DFT results

| compound | space group | case | method | remark | result |
|---|---|---|---|---|---|
| monoclinic Er(OH)Se | #11 | - | HSE06 hybrid DFT | 4f levels left out | computed band-gap energy 3.07 eV |
| trigonal Ti2WO6 | #162 | - | r2SCAN+U+rVV10 | - | incompressibility 240 GPa |
| In2SbAs | I-42d | (110) surface | r2SCAN+rVV10 | - | ionisation energy 4.93 eV |
| CaHg3Sn | Pm-3m | (111) surface | r2SCAN meta-GGA | - | surface formation energy 0.43 J m⁻² |
| triclinic Ba2Zn2B6O13 | #2 | - | r2SCAN+rVV10 | - | density ρ 4.15 g/cm3; formation energy ΔE_cp relative to the most competing phases 15 meV/atom; cohesive energy of the solid 6.26 eV atom⁻¹ |
| monoclinic GaNb(PO4)2(SO4) | #9 | - | an optimally tuned hybrid (PBE-based, with a spin-orbit correction) | - | excess of the minimum direct energy gap over E_g as predicted by the optimally tuned hybrid 0.00 eV |
| tetragonal Fe4CoAl5 | #123 | - | r2SCAN meta-GGA | - | formation energy from the elements -0.29 eV atom⁻¹ |
| tetragonal Ag2BeSiS4 | #82 | - | DD-r2SCANH with spin-orbit coupling | - | computed band-gap energy 3.85 eV |
| AlVO4 | P-1 | - | HSE06 hybrid DFT | - | computed lowest direct bandgap 4.88 eV; density ρ 3.34 g/cm3; formation energy ΔE_cp relative to the most competing phases -35 meV/atom |
| L-antimony(III) oxyfluoride | #62 | - | r2SCAN meta-GGA | - | incompressibility 26 GPa |
| orthorhombic K2CuNbSe4 | #70 | - | r2SCANh | - | formation energy from the elements -1.15 eV atom⁻¹ |
| monoclinic W23Rh48Al | #6 | nonmagnetic calculation | r2SCAN meta-GGA | - | density ρ 14.87 g/cm3; cohesive energy of the solid 6.50 eV atom⁻¹; DOS at the Fermi level 0.378 per eV per atom |
| MgBe2Te3 | Cmc21 | (100) surface, against: water | band alignment in G0W0 (on r2SCAN's bands) | - | G₀W₀ ionisation potential (IP) 6.66 eV; E_vac − E_CBM (G_0W_0) 2.88 eV; G0W0 driving force for photocatalytic hydrogen evolution at pH 7 1.14 eV; O₂/H₂O redox energy at pH 7 relative to the G0W0 quasiparticle VBM 1.40 eV; G₀W₀ minimum band-edge margin for overall water splitting at neutral pH on the lowest-energy surface 1.14 eV |
| Cu16CoMo7O32 | P1 | - | r2SCAN meta-GGA | the magnetic order is undecided | maximum local magnetic moment 2.66 Bohr magnetons; volume magnetization μ_0M 0.00 T; energy advantage of parallel spin alignment over the best alternative arrangement 0.0 meV per magnetic atom |
| orthorhombic Sc2Rh5Te | #55 | - | r2SCAN meta-GGA | - | volume 15.6 Å³/atom |
| P4Se4 | P21/c | (12-1) surface | r2SCAN+rVV10 | - | surface formation energy 0.19 J m⁻² |
| ZnZrN2 | I41/amd | - | r2SCAN+rVV10 | - | incompressibility 188 GPa |
| hexagonal Ti2CdN(0001) slab | #194 | - | r2SCAN meta-GGA | - | meta-GGA (r2SCAN) adsorption energy for *H -1.52 eV; OH adsorption energy (r2SCAN) -2.866 eV; r2SCAN adsorption energy of H relative to that of OH 1.35 eV |
| hexagonal CaIn2 | #194 | - | r2SCAN+rVV10 | - | volume 26.6 Å³/atom |
| monoclinic Ag2Ga2Te3S | #5 | - | G0W0 with spin-orbit coupling | - | computed band-gap energy 1.38 eV |
| BiSc(BO3)2 | R-3 | - | r2SCAN+rVV10 | - | density ρ 5.46 g/cm3; formation energy ΔE_cp relative to the most competing phases 3 meV/atom; cohesive energy of the solid 6.33 eV atom⁻¹ |
| tetragonal CsYS4 | #125 | - | r2SCAN+rVV10 | - | shear modulus 26 GPa; elastic modulus 66 GPa |
| monoclinic Cu12PdO4(PO4)3 | #8 | - | r2SCAN meta-GGA | - | formation energy from the elements -1.05 eV atom⁻¹ |
| trigonal MgSb4Te7 | #164 | - | HSE06+D3 | - | computed band-gap energy 0.34 eV |
| orthorhombic Mg3Al2Ge3(1 0 1) slab | #62 | - | r2SCAN meta-GGA | - | surface formation energy 0.80 J m⁻² |
| monoclinic Li3CoMn2O6(1 0 -1) slab | #5 | - | r2SCAN meta-GGA | - | adsorption energy for H2O bound to a cationic metal or metalloid centre -0.51 eV; adsorption energy for CO bound to a cationic metal or metalloid centre -0.81 eV; adsorption energy difference (CO minus H2O) at a metal or metalloid cation site -0.30 eV |
| TiTa2Mo | F-43m | - | r2SCAN meta-GGA | - | formation energy from the elements 0.01 eV atom⁻¹ |
| CdAl4Sb4S | I-4 | - | derived from a search for surface states (r2SCAN) | may differ on a face or cut of like energy | semi-local surface gap normalised to the bulk value, E_g,surf/E_g,bulk 70 % |
| InRhO3 | Pnma | - | HSE06 hybrid DFT | - | computed lowest direct bandgap 2.19 eV; computed band gap including spin-orbit coupling 2.17 eV |
| tetragonal SrRu2Ge2 | #139 | - | r2SCAN meta-GGA | - | density ρ 7.50 g/cm3; formation energy ΔE_cp relative to the most competing phases -101 meV/atom; cohesive energy of the solid 4.97 eV atom⁻¹; DOS at the Fermi level 0.36 per eV per atom |
| hexagonal KPt6TlB2 | #191 | - | r2SCAN+rVV10 | - | formation energy from the elements -0.31 eV atom⁻¹ |
| monoclinic Ba3Pt2O7 | #9 | - | r2SCAN+rVV10 | the magnetic order is undecided | net magnetic moment μ 0.08 μB/atom |